Ge3Si2C (#156) / DFT (LDA) / DOS near EF (about ±0.4 eV) 0.112 states/eV per atom